compound & symmetry & theory & electron density of states mass [m_e] & effective density of conduction states at 300 K [per cm³] & distance to the next conduction band [eV] & hole mass [m_e] & hole density of states mass [m_e] & effective density of valence states at 300 K [per cm³] \\
\hline
MgNH & P6/m & r2SCAN & 0.40 & 6.3e+18 & 1.41 & 2.6 & 5.9 & 3.6e+20 \\